Compound, Space group, System, Theory, Remark, Result
gold(100) surface, C2/m, 8.9 Å thick film, GGA-PBEsol, -, density of states within about 0.4 eV of the Fermi level 0.314 states/eV per atom
LaRh3B, Pm-3m, "Al substituting for B, 25% Al", DFT-LDA, -, density of states within about 0.4 eV of the Fermi level 0.636 states/eV per atom
HfNi2Si2, I4/mmm, "Ru substituting for Hf, 1 in 5", r²SCAN+SOC, -, density of states within about 0.4 eV of the Fermi level 0.499 states/eV per atom
SnGe11, Pmm2, "neutral native Ge interstitial, cell size N_atoms = 24", GGA-PBEsol, -, density of states within about 0.4 eV of the Fermi level 0.277 states/eV per atom
Mn3SnGe2, P6/mmm, "Al substituting for Sn, 1 in 6", GGA-PBEsol, -, density of states within about 0.4 eV of the Fermi level 0.671 states/eV per atom; spin polarisation near the Fermi level -1.46 %; net spin moment of the cell 34.25 μB; largest spin moment on one atom 2.097 μB
9M-barium iridium trioxide, -, -, DFT-LDA, -, density of states within about 0.4 eV of the Fermi level 0.510 states/eV per atom
Si8C2Sn5Ge, Amm2, -, GGA-PBEsol, -, density of states within about 0.4 eV of the Fermi level 0.240 states/eV per atom
AgSbH4F2, I4/mmm, -, HSE06 hybrid DFT, -, density of states within about 0.4 eV of the Fermi level 0.063 states/eV per atom
CrW5Pt2, P-4m2, -, HSE06 hybrid DFT, -, density of states within about 0.4 eV of the Fermi level 0.544 states/eV per atom; spin polarisation near the Fermi level -8.67 %; largest spin moment on one atom 2.702 μB
SnPtRh2, P4/mmm, -, r²SCAN+SOC, -, density of states within about 0.4 eV of the Fermi level 0.782 states/eV per atom
CrPt2Ni, P4/mmm, "Mn substituting for Cr, 1 in 8", HSE06 hybrid DFT, -, density of states within about 0.4 eV of the Fermi level 0.471 states/eV per atom; spin polarisation near the Fermi level 9.72 %; net spin moment of the cell 39.18 μB; largest spin moment on one atom 4.321 μB
NiHf2P, P-1, -, GGA-PBEsol, -, density of states within about 0.4 eV of the Fermi level 0.647 states/eV per atom
GaCdNi4Ti2, P4/mmm, "Ga-site Zn, 1-in-4 replacement", HSE06 hybrid DFT, -, density of states within about 0.4 eV of the Fermi level 0.556 states/eV per atom
PtTe, R-3m, "Se substituting for Te, 1 in 26", r2SCAN meta-GGA, -, density of states within about 0.4 eV of the Fermi level 0.420 states/eV per atom
HfZr3TiN5, I4mm, "O substituting for N (next to 1 Hf, 1 Ti and 4 Zr), 20% O", vdW-DF-cx, -, density of states within about 0.4 eV of the Fermi level 0.378 states/eV per atom
Co3Ti7, P63mc, "neutral Ti vacancy (site 1 of 3), cell size N_atoms = 40", r2SCAN meta-GGA, -, density of states within about 0.4 eV of the Fermi level 1.129 states/eV per atom
Ba2As, Pnma, -, HSE12s, -, density of states within about 0.4 eV of the Fermi level 0.629 states/eV per atom
MgYAlGe2, P3m1, "Li substituting for Mg, 11.1% Li", GGA-PBEsol, -, density of states within about 0.4 eV of the Fermi level 0.181 states/eV per atom
tantalum(IV) selenide, P-6m2, "Se-site Sn (site 1 of 4), 1-in-32 replacement", DFT-LDA, "doubtful: the cells may differ in a second way, such as a distortion that only some of them made, so their differences needn't come from the stated change", density of states within about 0.4 eV of the Fermi level 0.528 states/eV per atom
Cu4Ni2Pt, R3m, "Ni-site Fe (site 1 of 2), 25% Fe substitution", GGA-PBEsol, -, density of states within about 0.4 eV of the Fermi level 0.760 states/eV per atom; spin polarisation near the Fermi level -8.37 %; net spin moment of the cell 2.545 μB; largest spin moment on one atom 2.580 μB
Ni4RhTa, F-43m, "neutral Rh-on-Ni antisite, cell size N_atoms = 24", GGA-PBEsol, -, density of states within about 0.4 eV of the Fermi level 1.108 states/eV per atom
NiAs-type titanium(II) selenide, P63/mmc, "Ti-site In, 1-in-18 replacement", GGA-PBEsol, -, density of states within about 0.4 eV of the Fermi level 0.637 states/eV per atom
MgLaSn, P-62m, -, HSE06 hybrid DFT, -, density of states within about 0.4 eV of the Fermi level 0.668 states/eV per atom
AlY4Cl5, P-1, "neutral native Al interstitial, cell size N_atoms = 30", HSE06 hybrid DFT, -, density of states within about 0.4 eV of the Fermi level 0.308 states/eV per atom
CuYMg, Pbcm, -, HSE06 hybrid DFT, -, density of states within about 0.4 eV of the Fermi level 0.534 states/eV per atom
InPd3Nb12, Pmmm, -, rev-vdW-DF2, -, density of states within about 0.4 eV of the Fermi level 1.104 states/eV per atom
CoGaGe, Pnma, "As substituting for Ge, 25% As", MGGAC, -, density of states within about 0.4 eV of the Fermi level 0.555 states/eV per atom
Ti2Si3, Fmmm, -, HSE06 hybrid DFT, -, density of states within about 0.4 eV of the Fermi level 0.248 states/eV per atom
ZnNbF6, P312, "neutral Nb interstitial, 24-atom cell", r²SCAN+D3(BJ), -, density of states within about 0.4 eV of the Fermi level 0.515 states/eV per atom
Hf5ScN6, C2/m, "N-site P (site 1 of 2), 1-in-18 replacement", r2SCAN meta-GGA, -, density of states within about 0.4 eV of the Fermi level 0.291 states/eV per atom
AlFe2Ba3O9, P-3m1, -, r2SCAN meta-GGA, -, density of states within about 0.4 eV of the Fermi level 0.266 states/eV per atom; spin polarisation near the Fermi level 26.72 %; largest spin moment on one atom 3.076 μB
BiSb2GaTe6, Cm, "neutral Te vacancy (site 5 of 6), cell size N_atoms = 30", rVV10, "doubtful: the average over energy may be far from the value at the Fermi level itself, and can even change the other way", density of states within about 0.4 eV of the Fermi level 0.322 states/eV per atom